First-principles data

r2SCAN run on CrP in #187 finished: resistivity at 300 K of a square wire 8 nm wide in r2SCAN = 32.3 μΩ cm